DFT results

MgZn5O6 in Cm, Fe substituting for Zn (site 3 of 5), 10% Fe | DFT-PBE (remark: doubtful: the moment doesn't fit the electron count, so bands are partly filled on this k-mesh) | net magnetic moment of the simulation cell (spin only) 4.278 μ_B | largest single-site spin moment (m$_{max}$) 3.309 μ_B
HfTiO4 in I41md, Nb substituting for Ti, 1 in 6 | DFT-PBEsol | net magnetic moment of the simulation cell (spin only) 0.998 μ_B | largest single-site spin moment (m$_{max}$) 0.223 μ_B
Sc2AlN3 in C2/m, Sr substituting for Sc (site 1 of 2), 6.25% Sr | DFT (LDA) (remark: doubtful) | net magnetic moment of the simulation cell (spin only) 0.006 μ_B | largest single-site spin moment (m$_{max}$) 0.001 μ_B
TiZrPb$_2$O$_6$ in P4mm, P$_{\mathrm{O}}$ (next to 1 Zr), x_P = 8.33% | DFT-PBE (remark: doubtful: the moment doesn't fit the electron count, so bands are partly filled on this k-mesh) | net magnetic moment of the simulation cell (spin only) 0.749 μ_B | largest single-site spin moment (m$_{max}$) 0.180 μ_B
AlInPAs in R3m, neutral As$_{\mathrm{i}}$, biaxially strained by -1.5% in the (0001) plane (ordered-cell indices), supercell of 28 atoms | PBE+D3(BJ) (remark: doubtful: the moment doesn't fit the electron count, so bands are partly filled on this k-mesh) | net magnetic moment of the simulation cell (spin only) 0.756 μ_B | largest single-site spin moment (m$_{max}$) 0.104 μ_B
Al$_{10}$CuLiO$_{16}$ in P2/m, Zn$_{\mathrm{Al}}$ (site 4 of 5), 1 of 10 replaced | DFT-r2SCAN | net magnetic moment of the simulation cell (spin only) 1 μ_B | largest single-site spin moment (m$_{max}$) 0.686 μ_B
SnHf$_3$O$_8$ in Immm, Al$_{\mathrm{Hf}}$ (site 1 of 2), 1 of 6 replaced | DFT (LDA) (remark: doubtful: the moment doesn't fit the electron count, so bands are partly filled on this k-mesh) | net magnetic moment of the simulation cell (spin only) 0.626 μ_B | largest single-site spin moment (m$_{max}$) 0.073 μ_B
TaNbO5 in Pmn21, N substituting for O (next to 2 Ta), 5% N | RPBE | net magnetic moment of the simulation cell (spin only) 1 μ_B | largest single-site spin moment (m$_{max}$) 0.787 μ_B